Calculations on a (100) slab of cubic SnPa<sub>3</sub>B [Pm-3m, cubic] with r2SCAN+rVV10 yield a surface energy of 1.43 J/m².